At the DFT (r2SCAN) level, monoclinic Zn$_{2}$Pd$_{3}$Zr$_{2}$ [C2/m, no. 12] shows a nearest neighbours (Zn–Zn) of 2.48 Å, a nearest neighbours (Pd–Zn) of 2.54 Å and a nearest neighbours (Zr–Pd) of 2.72 Å.

At the r2SCAN+U+rVV10 level, CuPd2Br6 [C2/c] shows a nearest neighbours (Cu–Br) of 2.42 Å and a nearest neighbours (Pd–Br) of 2.44 Å.